Ag4Al7 (C2/m, No. 12) | EAM (force field) | lowest optical phonon at the zone centre (negative if imaginary) 61.30 cm⁻¹
Fe4Co4Ni5 (I4/m) | PET-OMat-S (machine-learned potential) | lowest optical phonon at the zone centre (negative if imaginary) 109.0 cm⁻¹
AgCa3Pd2 (P4/mmm, No. 123) | DFT-PBEsol | lowest optical phonon at the zone centre (negative if imaginary) 65.14 cm⁻¹
Au6BaSr2 (P6/mmm, No. 191) | DFT-PBEsol | lowest optical phonon at the zone centre (negative if imaginary) 30.36 cm⁻¹